DFT results

## amorphous InGaZnO4 of low density (5.24 g/cm³), H atom (neighbours Ga at 1.65 Å (which has 3 O), Zn at 1.74 Å (3 O); nearest O at 2.40 and 2.59 Å) at an O vacancy holding one H (charge +1; as H on metal; the missing O was bonded to 1 Ga and 2 Zn; nearest metals Ga at 1.9 Å, Zn at 2.1 Å, Zn at 2.2 Å, Zn at 3.0 Å and Ga at 3.0 Å)
HSE06 on r2SCAN geometries results
remark: such values missed their lab check, which had only other elements; a learned potential made the glass; includes a lasting rearrangement of the glass
quadrupolar coupling C_Q(²H): 0.088 MHz
EFG tensor asymmetry: 0.10